Simulation summary

According to r²SCAN+rVV10 shifted to the HSE06 gap, monoclinic C₁₉H₁₃N₅O₂ (space group Cc) has an onset of direct absorption at 1 per μm of 4.55 eV, a computed onset above band gap of 0.02 eV, an onset of direct absorption at 10 per μm of 4.64 eV, a direct absorption at 589 nm of 0.00 per μm and an efficiency of an ideal solar cell 0.5 μm thick by direct absorption of 0.0 %.
At the r²SCAN level, MgRuZn (space group Imma) shows an electrons per atom (filled shells, Ru 4d) of 7.8, a band centre from the Fermi level (filled shells, Ru 4d) of -2.44 eV, an electrons per atom (filled shells, Zn 3d) of 10 and a band centre from the Fermi level (filled shells, Zn 3d) of -7.50 eV.
At the r²SCAN+rVV10 level, matlockite-type BaBrF shows a gap slope with pressure of -35.5 meV/GPa, a computed gap slope with log volume of 1.59 eV, a computed least direct gap slope with log volume of 1.59 eV and a hydrostatic bulk modulus of 44.9 GPa. As measured, it has a bulk modulus of 38 GPa.
According to r²SCAN+rVV10, rhombohedral La₈P₃OTe₄ (space group R3̄m) has an interband ε2 (3 eV) of 5.5 and an interband ε2 (5 eV) of 8.0.